Calculated properties

With r2SCAN+D3(BJ), we obtain for Cd₃Se₂Te (P3̄m1, no. 164) a calculated energy gap of 0.00 eV.